First-principles data

## Au3TaSSe3 (R3m)
r2SCAN+D3(BJ)-ATM results
E_form: -0.35 eV atom⁻¹

## Mg3Sb2O8 (R-3m)
DFT-r2SCAN results
length of lattice vector a: 6.138 angstrom
unit-cell parameter c: 14.26 angstrom
D_calc: 4.758 g cm⁻³
average distance from each atom to its closest neighbor: 1.931 angstrom
mean nearest-neighbour (NN) distance of antimony for a coordination number of 4: 1.886 angstrom

## W2CrSe4Te2 (P3m1), -3.6% uniaxial strain along [0001]
r2SCAN+rVV10 results
remark: not the ground state; doubtful
calculated minimum vertical band gap: 0.719 eV

## RbKLi2Se2 (P4mm), +3% biaxial strain in the (110) plane
MS1 results
volume: 27.2 Å3/atom

## PNO (Cc), +3% biaxial strain in the (001) plane, other dimensions held
vdW-DF3-opt1 results
calculated VBM–CBM gap: 5.04 eV

## Ru5Ni (P-6m2), +1.2% uniaxial strain along [1-100]
DFT-PBEsol results
softest optical mode frequency at q = 0 (negative if unstable): 83.18 cm-1

## MgNbIrZn (F-43m)
DFT-HSE06 results
calculated minimum vertical band gap: 1.006 eV
directionally averaged hole effective mass (harmonic mean): 0.543 mₑ
G_VRH: 64.79 GPa
polycrystalline Young's modulus (Hill): 172.5 GPa
elastic stiffness c11: 213.7 GPa
elastic stiffness c12: 149.0 GPa

## Be3CdSe2Te2 (C2)
DFT-PBEsol results
total (electronic + ionic) dielectric constant: 9.6